First-principles data

Within r2SCAN, monoclinic Cd3Cu2Y4 [P2/m] is found to have a modulus of rigidity of 26 GPa and a Young's modulus E of 68 GPa. orthorhombic InLiO2 [Pna21] was studied in r2SCAN, where its modulus of rigidity equals 27 GPa and its Young's modulus E equals 73 GPa. rhombohedral Pd2SnSr [R-3m] was studied in PBEsol, where its modulus of rigidity equals 28 GPa and its Young's modulus E equals 73 GPa. Within r²SCAN+U, orthorhombic BiCrMoO6 [Pna21] is found to have a modulus of rigidity of 80 GPa and a Young's modulus E of 196 GPa. orthorhombic AlN2SiTi4 [Pmmn] was studied in r2SCAN, where its modulus of rigidity equals 132 GPa and its Young's modulus E equals 318 GPa. Within r2SCAN, WMoO6 [R3] is found to have a modulus of rigidity of 26 GPa and a Young's modulus E of 63 GPa. Within r²SCAN+U, rhombohedral AlCuO4Si [R-3] is found to have a modulus of rigidity of 40 GPa and a Young's modulus E of 109 GPa. Within r2SCAN, orthorhombic B6RuY2 [Pbam] is found to have a modulus of rigidity of 189 GPa and a Young's modulus E of 434 GPa. tetragonal Ag2MgSnTe4 [I-42m] was studied in r2SCAN, where its modulus of rigidity equals 13 GPa and its Young's modulus E equals 35 GPa. norbergite-type Al3BO6 was studied in r2SCAN, where its modulus of rigidity equals 149 GPa and its Young's modulus E equals 368 GPa. Within r2SCAN, KSc4B4O2N [P-3m1] is found to have a modulus of rigidity of 122 GPa and a Young's modulus E of 292 GPa. Within r²SCAN+rVV10, triclinic MoO6Sb2 [P-1] is found to have a modulus of rigidity of 39 GPa and a Young's modulus E of 94 GPa. Within r2SCAN, monoclinic Ge2O6Ti [C2/c] is found to have a modulus of rigidity of 54 GPa and a Young's modulus E of 137 GPa. rhombohedral Cl2KNa [R-3m] was studied in r²SCAN+rVV10, where its modulus of rigidity equals 13 GPa and its Young's modulus E equals 34 GPa. monoclinic HgPt2S2Se2 [P2/m] was studied in r²SCAN+rVV10, where its modulus of rigidity equals 25 GPa and its Young's modulus E equals 63 GPa. orthorhombic BeCo2O4 [Pnma] was studied in r²SCAN+U+rVV10, where its modulus of rigidity equals 156 GPa and its Young's modulus E equals 390 GPa. rhombohedral BO3Pb [R-3c] was studied in r2SCAN, where its modulus of rigidity equals 37 GPa and its Young's modulus E equals 100 GPa. Within r²SCAN+rVV10, orthorhombic LaOTe2 [Cmcm] is found to have a modulus of rigidity of 25 GPa and a Young's modulus E of 64 GPa. Within r2SCAN, BaLa4O6 [Cmcm] is found to have a modulus of rigidity of 43 GPa and a Young's modulus E of 114 GPa. Within r²SCAN+rVV10, SrCa2Sn3N6 [P-3m1] is found to have a modulus of rigidity of 98 GPa and a Young's modulus E of 243 GPa. Within r²SCAN+U, orthorhombic CuO2Pd [Pmmm] is found to have a modulus of rigidity of 25 GPa and a Young's modulus E of 72 GPa. Within r²SCAN+D4, β-As2Te3 [R-3m] is found to have a modulus of rigidity of 21 GPa and a Young's modulus E of 52 GPa. Within r2SCAN, cubic GaIn2O4 [Fd-3m] is found to have a modulus of rigidity of 50 GPa and a Young's modulus E of 136 GPa. Within r²SCAN+rVV10, orthorhombic FInO3Te [Pnma] is found to have a modulus of rigidity of 23 GPa and a Young's modulus E of 58 GPa.